Simulation summary

compound	case	theory	remark	O 1s BE shift (initial state only) vs. mean O BE of the defect-free film [eV]	O 1s BE shift (initial state only, same atom, defective minus pristine) [eV]
amorphous InGaZnO4 cooled from the melt at 3 K/ps	O atom (bonded to 2 In, 1 Ga and 1 Zn; 2.60 Å from the defect) at interstitial H (charge +1; as a hydroxyl; nearest metals Zn at 2.3 Å, In at 2.7 Å, In at 2.7 Å, In at 2.8 Å and Zn at 3.0 Å)	r2SCAN meta-GGA	not checked against measurements; a learned potential made the glass; without the cell's charged background, about 0.2 eV higher per unit of positive charge; with the core hole its sign may differ	0.68	-0.01